First-principles data

We ran HSE on the C vacancy near the interface of a SiO₂ layer on 4H-SiC(11̄00) (2.1 Å inside the 4H-SiC as measured from interface 2, site with 4 bonds to Si) (remark: one site in one model; the defect moves or rebonds away from this site) and found that its net spin moment (charge state +1) is 1 μB, its shortest distance across the vacancy, Si-Si (charge state +1) is 3.09 Å and its largest Hirshfeld spin of one atom, on Si (charge state +1) is 0.45 μB.